DFT results

copper dibromide (CuBr2) (space group C2/m, monoclinic) was studied in r²SCAN+rVV10, where its average on-site force constant of Cu equals 106 N/m and its average on-site force constant of Br equals 77 N/m. Within r²SCAN+rVV10, Sr3Te2S (space group I4/mmm) is found to have an average on-site force constant of Sr of 70 N/m, an average on-site force constant of Te of 80 N/m and an average on-site force constant of S of 50 N/m. orthorhombic GeS2 (space group Fdd2) was studied in r²SCAN+rVV10, where its average on-site force constant of Ge equals 267 N/m and its average on-site force constant of S equals 155 N/m. Pu(BH4)2 (space group R-3m, rhombohedral) was studied in r2SCAN, where its average on-site force constant of Pu equals 62 N/m, its average on-site force constant of B equals 471 N/m and its average on-site force constant of H equals 135 N/m.